Co1 Ir2 Mo1 (Cmcm) (+0.75% equibiaxial strain in (001)) was studied in r²SCAN, where its lattice parameter along the a axis equals 5.452 Å, its lattice parameter b equals 9.379 Å, its unit cell dimension c equals 4.260 Å, its ρ equals 16.45 g/cm^3, its average nearest-neighbour interatomic distance equals 2.619 Å and its shortest bond length from Co to its first coordination sphere equals 2.614 Å.

Within HSE, BiAlCl6 (R-3) is found to have a lattice parameter along the a axis of 6.331 Å, a unit cell dimension c of 17.24 Å, a ρ of 3.735 g/cm^3 and an average nearest-neighbour interatomic distance of 2.383 Å.